Calculated properties

α-cristobalite SiO2(101) surface with 2.4 OSi(CH3)3 and 2.4 OH groups per nm², C atom (in C5H2F6O2; bonded to O and 2 C, and to C of the surface) of reacted hexafluoroacetylacetone (enol) (turned into C6H5F6O2 (with CH3 from the slab, on Si)), at a coverage of 0.61/nm²; r2SCAN+rVV10 (remark: one of several forms of this termination; other products may be lower); bond length C-O: 1.43 Å; shortest bond length C-C: 1.51 Å; longest bond length C-C: 1.54 Å; bond length C-C (to the surface): 1.52 Å; height above the adsorbate-free surface's top heavy atom: -0.6 Å
monoclinic HfO2 in P21/c, C on O's site next to In on Hf's site, charge 0, at a 3-fold site of O, C1 symmetry; DFT (r2SCAN); bond length C-O (at the defect): 1.458 Å; net spin moment: 1 μB